First-principles data

CdZnCl<sub>4</sub> (I-4) by r²SCAN+rVV10 => net moment 0.00 μB/atom
inverse Heusler Mn<sub>2</sub>RuSn (F-43m) by DFT (r2SCAN) => net moment 0.00 μB/atom
BaP<sub>6</sub>Te (P2<sub>1</sub>/m) by DFT (r2SCAN) => net moment 0.00 μB/atom
CoFe2CrO6 (R3) by hybrid DFT (HSE06) => net moment 0.70 μB/atom
VOF3 (Imm2) by r²SCAN+D4 => net moment 0.00 μB/atom
Lu<sub>2</sub>BiInO<sub>6</sub> (R3) by r²SCAN+U => net moment 0.00 μB/atom
PbBiO<sub>2</sub>I (P4/mmm) by r²SCAN+rVV10 => net moment 0.00 μB/atom
LiPb<sub>2</sub>NbO<sub>5</sub> (P4mm) by vdW-DF-cx => net moment 0.00 μB/atom
FeBrCl (I-4) by r²SCAN+U => net moment 0.00 μB/atom
InGaSe<sub>2</sub> (Pm) by r²SCAN+rVV10 => net moment 0.00 μB/atom
Pd<sub>3</sub>Sn<sub>2</sub> (Pnma) by DFT (PBE) => net moment 0.00 μB/atom
UO<sub>2</sub>(OH)<sub>2</sub>·H<sub>2</sub>O (Cc) by r²SCAN+rVV10 => net moment 0.00 μB/atom
Tl2Mg2Pt3Se6 (R-3m) by r²SCAN+rVV10 => net moment 0.00 μB/atom
Ni<sub>4</sub>CdIn (F-43m) by DFT (r2SCAN) => net moment 0.24 μB/atom
RbLa<sub>2</sub>Br<sub>4</sub>Cl (I4/mcm) by DFT (r2SCAN) => net moment 0.00 μB/atom
TlLuZr3S8 (Cm) by r²SCAN+rVV10 => net moment 0.00 μB/atom
NaLi<sub>2</sub>MgAlS<sub>4</sub> (P2<sub>1</sub>) by r²SCANh => net moment 0.00 μB/atom
Cu<sub>3</sub>ScS<sub>3</sub> (P-31m) by DFT (r2SCAN) => net moment 0.00 μB/atom
CaCO<sub>3</sub> (P-62c) by optB86b-vdW => net moment 0.00 μB/atom
Cu<sub>3</sub>Se<sub>2</sub>S<sub>6</sub> (R-3) by r²SCAN+rVV10 => net moment 0.00 μB/atom
CsFeBr<sub>4</sub> (Pnma) by r²SCAN+U+rVV10 => net moment 0.00 μB/atom
AgHgOI (Pmma) by r²SCAN+rVV10 => net moment 0.00 μB/atom
Rb<sub>2</sub>BiAs (P2<sub>1</sub>2<sub>1</sub>2<sub>1</sub>) by r²SCAN+rVV10 => net moment 0.00 μB/atom
Nb6O13 (C2/m) by DFT (r2SCAN) => net moment 0.00 μB/atom
hexagonal La(OH)<sub>3</sub> by DFT (r2SCAN) => net moment 0.00 μB/atom
Li<sub>2</sub>AgIn (F-43m) by DFT (PBE) => net moment 0.00 μB/atom
SrAuO<sub>2</sub>I (Cmcm) by hybrid DFT (HSE06) => net moment 0.00 μB/atom
KMgAs (P63/mmc) by DFT (PBE) => net moment 0.00 μB/atom
CdAs<sub>2</sub> (I4<sub>1</sub>22) by r²SCAN+rVV10 => net moment 0.00 μB/atom
HfCoNi2Be2 (Cmmm) by DFT (r2SCAN) => net moment 0.00 μB/atom
Tl2HgPdF6 (Fm-3m) by DFT (r2SCAN) => net moment 0.00 μB/atom
NiAuTe4 (P2/m) by DFT (r2SCAN) (remark: the magnetic order is undecided) => net moment 0.09 μB/atom